Calculated properties

Formula; Space group; System; Theory; Relaxation volume Ω_rel of an interstitial copper atom [Å³]; Change in total magnetic moment of the cell on adding one Cu atom [μB]
Cd14TiSe16; P-42m; interstitial Cu; r2SCAN+rVV10; 5.8; 0.92
Mg2ZrSn2Se8; P212121, No. 19; copper in an interstitial position (Cu_i); r2SCAN; 6.6; 0.00